1. CdZn4SSe4 in I-4m2, No. 119: PET-MAD-S 1.6 (machine-learned potential) formation energy from the elements -0.86 eV per atom
2. Y2PtTe, film, in (11-20) orientation,, ~10 Å thick, indexed on the ordered crystal's axes, outermost Pt replaced by Sn: DFT (r2SCAN) work function Φ 3.82 eV
3. WMoCu2Al8 in P312, In substituting for Al (next to 6 Al, 3 Cu and 3 W), 1 in 24: DFT (r2SCAN) substitution energy 1.07 eV
4. TaPdNiTe3 in P21/m, sheet, 1 layer: r2SCAN+D3(BJ) average distance from each atom to its closest neighbor 2.574 Å, thickness between the outermost atoms 3.977 Å, lattice constant a 3.711 Å, b-axis length 10.99 Å